Computed values

Within GGA-PBEsol, Mn3Fe7Co2Pd2 (space group P4mm, no. 99) (remark: doubtful: the cells may be in different spin or electronic states, so their differences needn't come from the stated change) is found to have a net spin moment of 0.9 μB/atom.